Compound, Space group, Theory, "Calculated smallest direct band-gap energy Eg,dir [eV]", Calculated Eg^SOC [eV], Mass per unit volume [g cm⁻³], Energy relative to competing phases [meV per atom]
Ag₂TaNbO₆, "R3, rhombohedral", HSE, 3.66, 3.53, 7.96, 28